Simulation summary

## BaHgO2 (barium mercury oxide) (space group No. 182)
r2SCAN with independent particles and HSE06's gap, where absorption reaches 1 per μm results
remark: by direct transitions alone, 0.41 eV above the indirect gap
threshold energy hν for an absorption coefficient of 1 per micron: 4.21 eV

## Th(CN2)2 (space group No. 139), gap: own, wavelength: 589, thickness: 500
r2SCAN with independent particles and r2SCAN's gap, where absorption reaches 1 per μm results
threshold energy hν for an absorption coefficient of 1 per micron: 3.56 eV

## SrTi(PO4)2 (space group No. 15)
r2SCAN with independent particles and HSE06's gap, where absorption reaches 1 per μm results
threshold energy hν for an absorption coefficient of 1 per micron: 4.59 eV

## Na4ZnPBr3 (space group No. 194), gap: HSE06, wavelength: 589, thickness: 500
r2SCAN with independent particles and HSE06's gap, where absorption reaches 1 per μm results
threshold energy hν for an absorption coefficient of 1 per micron: 2.31 eV

## Th3Pt4Sb4 (thorium platinum antimonide) (space group No. 121)
r2SCAN+rVV10 with independent particles and r2SCAN+rVV10's gap, where absorption reaches 1 per μm results
remark: by direct transitions alone, 0.32 eV above the indirect gap
threshold energy hν for an absorption coefficient of 1 per micron: 0.84 eV

## CdSiP2 (space group I-42d)
r2SCAN+rVV10 with independent particles and HSE06's gap, where absorption reaches 1 per μm results
remark: 0.73 eV above the gap
threshold energy hν for an absorption coefficient of 1 per micron: 2.70 eV

## SrHgTi2O6 (space group R3)
r2SCAN with independent particles and HSE06's gap, where absorption reaches 1 per μm results
remark: 0.47 eV above the gap
threshold energy hν for an absorption coefficient of 1 per micron: 3.50 eV

## NbOCl2 (space group C2)
an independent-particle absorption spectrum (r2SCAN+D4, shifted to HSE06's gap) results
remark: by direct transitions alone, 0.19 eV above the indirect gap
threshold energy hν for an absorption coefficient of 1 per micron: 2.06 eV

## YOBr3 (space group No. 36)
r2SCAN+rVV10 with independent particles and HSE06's gap, where absorption reaches 1 per μm results
remark: 0.81 eV above the gap
threshold energy hν for an absorption coefficient of 1 per micron: 3.12 eV

## SnNb2O6 (space group C2/c)
r2SCAN+rVV10 with independent particles and HSE06's gap, where absorption reaches 1 per μm results
remark: by direct transitions alone, 0.13 eV above the indirect gap
threshold energy hν for an absorption coefficient of 1 per micron: 2.58 eV

## Na4SrAs2 (sodium strontium arsenide) (space group No. 166)
r2SCAN+rVV10 with independent particles and r2SCAN+rVV10's gap, where absorption reaches 1 per μm results
remark: by direct transitions alone, 0.10 eV above the indirect gap
threshold energy hν for an absorption coefficient of 1 per micron: 1.15 eV

## cadmium metaarsenate (CdAs2O6) (space group No. 162)
r2SCAN with independent particles and HSE06's gap, where absorption reaches 1 per μm results
remark: by direct transitions alone, 0.49 eV above the indirect gap
threshold energy hν for an absorption coefficient of 1 per micron: 4.65 eV

## SiClF2 (space group No. 14)
r2SCAN+rVV10 with independent particles and HSE06's gap, where absorption reaches 1 per μm results
remark: by direct transitions alone, 0.02 eV above the indirect gap
threshold energy hν for an absorption coefficient of 1 per micron: 2.92 eV

## Sb4O5 (space group Imm2)
r2SCAN with independent particles and HSE06's gap, where absorption reaches 1 per μm results
remark: by direct transitions alone, 0.08 eV above the indirect gap
threshold energy hν for an absorption coefficient of 1 per micron: 3.18 eV

## CaSnSiS4 (space group No. 62)
r2SCAN+rVV10 with independent particles and HSE06's gap, where absorption reaches 1 per μm results
remark: by direct transitions alone, 0.19 eV above the indirect gap
threshold energy hν for an absorption coefficient of 1 per micron: 3.36 eV

## GeTe (space group Cmc21)
r2SCAN+rVV10 with independent particles and HSE06's gap, where absorption reaches 1 per μm results
remark: by direct transitions alone, 0.44 eV above the indirect gap
threshold energy hν for an absorption coefficient of 1 per micron: 1.30 eV

## dipotassium peroxide (K2O2) (space group No. 64)
r2SCAN with independent particles and HSE06's gap, where absorption reaches 1 per μm results
remark: by direct transitions alone, 0.25 eV above the indirect gap
threshold energy hν for an absorption coefficient of 1 per micron: 4.37 eV

## CsGeBr2Cl (space group Cmcm), gap: G0W0, wavelength: 589, thickness: 500
r2SCAN+rVV10 with independent particles and G0W0's gap, where absorption reaches 1 per μm results
remark: by direct transitions alone, 0.21 eV above the indirect gap
threshold energy hν for an absorption coefficient of 1 per micron: 4.14 eV

## TlAu(CN)4 (space group C2/m), gap: own, wavelength: 589, thickness: 500
r2SCAN with independent particles and r2SCAN's gap, where absorption reaches 1 per μm results
remark: by direct transitions alone, 0.20 eV above the indirect gap
threshold energy hν for an absorption coefficient of 1 per micron: 4.52 eV

## Sc2MoO6 (space group P312)
r2SCAN+rVV10 with independent particles and HSE06's gap, where absorption reaches 1 per μm results
threshold energy hν for an absorption coefficient of 1 per micron: 3.52 eV

## RbInClF3 (space group Cmcm)
r2SCAN with independent particles and HSE06's gap, where absorption reaches 1 per μm results
remark: 0.42 eV above the gap
threshold energy hν for an absorption coefficient of 1 per micron: 5.75 eV

## SnWO4 (space group C2/c)
r2SCAN+rVV10 with independent particles and HSE06's gap, where absorption reaches 1 per μm results
remark: by direct transitions alone, 0.12 eV above the indirect gap
threshold energy hν for an absorption coefficient of 1 per micron: 3.24 eV

## Rb2SnAs2 (space group Ibam)
r2SCAN+rVV10 with independent particles and HSE06's gap, where absorption reaches 1 per μm results
remark: by direct transitions alone, 0.38 eV above the indirect gap
threshold energy hν for an absorption coefficient of 1 per micron: 1.96 eV

## delafossite silver indium oxide (space group No. 166)
r2SCAN+rVV10 with independent particles and HSE06's gap, where absorption reaches 1 per μm results
remark: by direct transitions alone, 1.94 eV above the indirect gap
threshold energy hν for an absorption coefficient of 1 per micron: 3.59 eV

## Cs2CuSbCl6 (space group No. 225)
r2SCAN+rVV10 with independent particles and HSE06's gap, where absorption reaches 1 per μm results
remark: by direct transitions alone, 1.17 eV above the indirect gap
threshold energy hν for an absorption coefficient of 1 per micron: 2.83 eV

## caesium metaarsenite (CsAsO2) (space group No. 9), gap: HSE06, wavelength: 589, thickness: 500
r2SCAN+rVV10 with independent particles and HSE06's gap, where absorption reaches 1 per μm results
remark: by direct transitions alone, 0.09 eV above the indirect gap
threshold energy hν for an absorption coefficient of 1 per micron: 4.57 eV

## CaGa2As2 (calcium gallium arsenide) (space group No. 166)
r2SCAN with independent particles and HSE06's gap, where absorption reaches 1 per μm results
remark: by direct transitions alone, 0.48 eV above the indirect gap
threshold energy hν for an absorption coefficient of 1 per micron: 0.87 eV

## SnMoO4 (space group P213)
r2SCAN with independent particles and HSE06's gap, where absorption reaches 1 per μm results
threshold energy hν for an absorption coefficient of 1 per micron: 3.97 eV

## Y4N2Te3 (space group No. 12)
r2SCAN with independent particles and r2SCAN's gap, where absorption reaches 1 per μm results
remark: by direct transitions alone, 0.46 eV above the indirect gap
threshold energy hν for an absorption coefficient of 1 per micron: 1.30 eV

## Si2P4O3F2 (space group No. 4)
r2SCAN+rVV10 with independent particles and HSE06's gap, where absorption reaches 1 per μm results
threshold energy hν for an absorption coefficient of 1 per micron: 1.70 eV

## Hg2Sb4O5Br4 (space group C2/c)
r2SCAN with independent particles and HSE06's gap, where absorption reaches 1 per μm results
remark: by direct transitions alone, 0.27 eV above the indirect gap
threshold energy hν for an absorption coefficient of 1 per micron: 3.21 eV

## RbTeO2F (space group P21/m)
r2SCAN with independent particles and HSE06's gap, where absorption reaches 1 per μm results
remark: by direct transitions alone, 0.02 eV above the indirect gap
threshold energy hν for an absorption coefficient of 1 per micron: 4.39 eV